Q: What does HSE06 give for InB2NSb2 (space group P3m1)?
A: The cell volume per atom is 17.4 A^3/atom.

Q: What does PET-OMAD-S (machine-learned potential) give for Sb4SSe5 (space group C2/m)?
A: The cell volume per atom is 27.2 A^3/atom.

Task: estimate the rVV10 result for ZrNi2Si2 (space group I4/mmm).
Answer: electronic density of states near the Fermi level (within about 0.2 eV) 0.578 states/eV per atom

Task: estimate the HSE06 result for AuRhSe2 (space group P63/mmc).
Answer: calculated smallest valence-to-conduction band gap at the same k-point 1.561 eV